Zn2P2S6 (space group No. 12)
functional: hybrid DFT (HSE06)
formation energy: -0.51 eV per atom

Ba2La2ThSb3S2 (space group No. 139), (001) surface
functional: r2SCAN+rVV10
work function: 1.56 eV

FeTa2N3 (space group No. 194)
functional: DFT (r2SCAN)
magnetic moment: 0.00 μB per atom

LaTa2Ru3 (space group No. 123)
functional: DFT (r2SCAN)
surface energy of the lowest termination of the easiest face: 0.83 J/m²
work function of the lowest termination of the easiest face: 2.04 eV

Hf4In3C2 (space group No. 194), (0001) surface
functional: the study of adsorption in HSE06 (starting from r2SCAN's structures)
adsorption energy of H by HSE06: 0.39 eV

Sc(SH)S (space group No. 156)
functional: DFT (r2SCAN)
formation energy: -1.38 eV per atom

CaSmAlGeO6 (space group Pc)
functional: hybrid DFT (HSE06)
remark: 4f levels left out
calculated least direct gap: 6.20 eV

AgI (space group Fm-3m)
functional: r2SCAN+rVV10
bulk modulus: 43 GPa
expt.: bulk modulus 26 GPa (B1, 298 K, high-pressure phase, extrapolated to zero pressure, Birch-Murnaghan fit with K0' assumed 5.4, high-pressure X-ray diffraction)

BaYZr3Os2SnS (space group No. 129)
functional: DFT (r2SCAN)
volume: 24.2 Å³ per atom

La3Ga3Mo2O12 (space group No. 1)
functional: DFT (r2SCAN)
formation energy: -2.55 eV per atom

V2S3 (space group No. 11), (10-1) surface
functional: HSE06, as a correction to r2SCAN+rVV10
ionisation energy by HSE06: 5.88 eV
electron affinity by HSE06 at the most stable face: 4.85 eV

PrPtSb (space group No. 187)
functional: DFT (r2SCAN)
density: 10.15 g/cm³
states at Fermi level: 0.432 per eV per atom

Sc4NbC4 (space group C2/m), (100) surface
functional: DFT (r2SCAN)
surface energy: 1.33 J/m²

BaSnF4 (space group No. 129)
functional: r2SCAN+rVV10
hole self-trapping energy: 1.19 eV
depth of the self-trapped hole's level: 2.72 eV
hole hopping barrier: 0.20 eV

TlGeSbO6 (space group No. 149)
functional: DFT (r2SCAN)
density: 7.66 g/cm³
cohesive energy: 4.27 eV/atom

FeB3 (space group No. 11)
functional: DFT (r2SCAN)
largest atomic moment: 0.59 μB
magnetisation: 0.00 T
size of the spin polarisation at Fermi level: 0.00 %
lead of parallel spins over the best other order: -36 meV per magnetic atom